Calculated properties

amorphous In-Ga-Zn-O (In:Ga:Zn = 1:3:6), In atom (bonded to 5 O; 3.65 Å from the defect) at an O vacancy with one H 2.4 Å away (charge -1; as H on metal; the missing O was bonded to 2 In, 1 Ga and 1 Zn; the metals nearest to the vacant site are In at 1.7 Å, Ga at 1.9 Å, Zn at 2.3 Å, In at 2.6 Å and Zn at 3.4 Å); HSE06 on r2SCAN geometries (remark: such values missed their lab check, which had only other elements; a learned potential made the glass; it may ionize in a larger cell; metals trap two of the electrons, and in HSE06 such forms are almost never as stable as charge +1); ¹¹⁵In quadrupole coupling C_Q (eQV_zz/h): 263 MHz
amorphous oxide of In and Ga in the atomic ratio 3:1, In atom (with a share of the trapped electrons; neighbours O at 2.13, 2.16, 2.22 and 2.23 Å; nearest metal Ga at 2.68 Å; 1.6 Å from the defect) at an O vacancy (charge 0; the missing O was bonded to 2 In and 1 Ga; nearest metals In at 1.6 Å, Ga at 1.6 Å, In at 2.3 Å, In at 3.2 Å and Ga at 3.5 Å); LAK on r2SCAN geometries (remark: such values missed their lab check, which had only other elements; a learned potential made the glass); ¹¹⁵In quadrupole coupling C_Q (eQV_zz/h): -149 MHz; quadrupole asymmetry parameter η: 0.74
amorphous In-Ga-Zn-O (In:Ga:Zn = 1:1:2), In atom (bonded to 6 O at 2.05 to 2.26 Å), no defects, quench #7; r2SCAN with semicore states (remark: such values missed their lab check, which had only other elements; a learned potential made the glass); ¹¹⁵In quadrupole coupling C_Q (eQV_zz/h): 202 MHz
amorphous In-Ga-Zn oxide (In:Ga:Zn = 4:1:1), In atom (bonded to 6 O; 2.55 Å from the defect) at interstitial H (charge +1; as a hydroxyl; nearest metals In at 2.5 Å, Zn at 2.5 Å, In at 2.6 Å, In at 2.8 Å and In at 3.0 Å); LAK on r2SCAN geometries (remark: such values missed their lab check, which had only other elements; a learned potential made the glass); ¹¹⁵In quadrupole coupling C_Q (eQV_zz/h): -299 MHz